At the HISS+SOC level, the (001) monoclinic barium titanium oxide surface in C2/m, No. 12 (thickness t = 18.1 Å) shows a calculated smallest direct gap of 5.571 eV. In experiments on bulk BaTiO3 (tetragonal, P4mm), the smallest direct gap is 3.05 eV (single crystal, 298 K, from k^2 extrapolation, optical absorption edge).